Computed values

With HSE06, we obtain for O interstitial near the amorphous HfO$_{2}$/amorphous In$_{3}$GaZn$_{2}$O$_{8}$ interface (1.8 Å into the amorphous In3GaZn2O8 from interface 1, bonded to 1 Hf + 1 In + 1 O at charge +2, bonded to 2 Hf + 1 Zn at charge -2) (remark: one site in one model; a metastable level; the glass itself may hold the carrier; its depth differs with its charge; this method missed its lab check) a transition level above valence band of amorphous In3GaZn2O8 (0/-1) of 2.02 eV, a transition level below conduction band of amorphous In3GaZn2O8 (0/-1) of 0.24 eV, a transition level above valence band of amorphous HfO2 (0/-1) of 2.36 eV and a transition level below conduction band of amorphous HfO2 (0/-1) of 3.19 eV.
Calculations on an O vacancy whose neighbors include 2 N in place of 2 O, near the interface of a-Al$_{2}$O$_{3}$ on a-In$_{3}$GaZn$_{2}$O$_{8}$ (0.4 Å into the amorphous Al2O3 from interface 1) with TASK (remark: one site in one model; one charge is only metastable; the glass itself may hold the carrier; a broken-symmetry spin state; the same calculation in HSE06 missed its lab check) yield a transition level above valence band of amorphous In3GaZn2O8 (+2/+1) of -0.04 eV.